DFT results

The (0 0 1) surface plane of monoclinic monocalcium aluminate (CaAl2O4) [P21/m] (Ca termination above 2 O) was studied in r²SCAN, where its out-of-plane displacement of outer calcium atoms (positive away from the slab centre) equals -0.23 Å. a (1 1 0)-oriented antiperovskite Co3AlC surface (a half-occupied layer of Co termination above CoAlC) was studied in r²SCAN, where its out-of-plane displacement of outer cobalt atoms (positive away from the slab centre) equals -0.17 Å. Within r²SCAN, the (10-11) surface of Ag3CuO2 [R-3m] (ending in half a plane of Ag over O) is found to have an out-of-plane displacement of outer silver atoms (positive away from the slab centre) of -1.33 Å. Within r2SCAN+rVV10, the (1110) surface of Hg2Cd3SeS4 [I-4m2] (ending in Hg2Cd3SeS4 over Hg2Cd3SeS4) is found to have an out-of-plane displacement of outer sulfur atoms (positive away from the slab centre) of 0.14 Å, an out-of-plane displacement of outer mercury atoms (positive away from the slab centre) of -0.49 Å, an out-of-plane displacement of outer cadmium atoms (positive away from the slab centre) of -0.52 Å and an out-of-plane displacement of outer selenium atoms (positive away from the slab centre) of 0.31 Å. a (0 0 1)-oriented tetragonal Y3Co4B4N3 surface [I4/mmm] (N termination above Y) was studied in r²SCAN, where its out-of-plane displacement of outer nitrogen atoms (positive away from the slab centre) equals 0.00 Å. Within r2SCAN+U, a (1 1 0)-oriented columbite-type nickel niobate surface (O termination above O and NiNb) is found to have an out-of-plane displacement of outer oxygen atoms (positive away from the slab centre) of 0.06 Å. a (1 0 0)-oriented orthorhombic TbPtAl surface [Pnma] (Tb termination above Al) was studied in r²SCAN, where its out-of-plane displacement of outer terbium atoms (positive away from the slab centre) equals -0.20 Å. The (100) surface of TiIr [P4/mmm] (ending in half a plane of Ir over Ti) was studied in r²SCAN, where its out-of-plane displacement of outer iridium atoms (positive away from the slab centre) equals -0.29 Å.